low-density amorphous structure of InGaZnO$_4$ at 5.24 grams per cubic centimetre, O atom (bonded to 2 In and 1 Zn; 3.01 Å from the defect) at interstitial H (charge -1; as H on metal; nearest metals Zn at 1.6 Å, Zn at 1.7 Å, In at 3.3 Å, Zn at 3.4 Å and Zn at 3.4 Å); DFT-r2SCAN (remark: not checked against measurements; a learned potential made the glass; usually not the lowest form at this charge; without the cell's charged background, about 0.2 eV higher per unit of positive charge; with the core hole its sign may differ); initial-state O 1s binding-energy shift (relative to its element's mean in the defect-free film) -0.89 eV; initial-state O 1s binding-energy shift (relative to the same atom without the defect) -0.34 eV
amorphous indium-zinc oxide (1:1 In:Zn), O atom (bonded to 3 In and 1 Zn; 3.17 Å from the defect) at interstitial H (charge +1; as a hydroxyl; nearest metals Zn at 2.4 Å, In at 2.5 Å, Zn at 2.6 Å, In at 2.6 Å and In at 2.7 Å); DFT-r2SCAN (remark: not checked against measurements; a learned potential made the glass; without the cell's charged background, about 0.2 eV higher per unit of positive charge; with the core hole its sign may differ); initial-state O 1s binding-energy shift (relative to its element's mean in the defect-free film) -0.12 eV; initial-state O 1s binding-energy shift (relative to the same atom without the defect) -0.05 eV
amorphous In-Ga-Zn oxide (In:Ga:Zn = 3:1:2), O atom (bonded to 2 In and 2 Zn; 2.85 Å from the defect) at interstitial H (charge -1; as H on metal; nearest metals Zn at 1.7 Å, In at 1.9 Å, In at 2.8 Å, Zn at 3.0 Å and Zn at 3.2 Å); DFT-r2SCAN (remark: not checked against measurements; a learned potential made the glass; usually not the lowest form at this charge; includes a lasting rearrangement of the glass; without the cell's charged background, about 0.2 eV higher per unit of positive charge; with the core hole its sign may differ); initial-state O 1s binding-energy shift (relative to its element's mean in the defect-free film) 0.27 eV; initial-state O 1s binding-energy shift (relative to the same atom without the defect) -0.24 eV
In-Ga-Zn oxide (amorphous, 5:1:6 metal atomic ratio), O atom (bonded to 1 In and 3 Zn; 3.35 Å from the defect) at an O vacancy (charge +2; the missing O was bonded to 2 In and 1 Ga; nearest metals In at 2.2 Å, Ga at 2.5 Å, Zn at 3.2 Å, Zn at 3.3 Å and In at 3.3 Å); DFT-r2SCAN (remark: not checked against measurements; a learned potential made the glass; includes a lasting rearrangement of the glass; without the cell's charged background, about 0.2 eV higher per unit of positive charge; with the core hole its sign may differ); initial-state O 1s binding-energy shift (relative to its element's mean in the defect-free film) 0.26 eV; initial-state O 1s binding-energy shift (relative to the same atom without the defect) 0.10 eV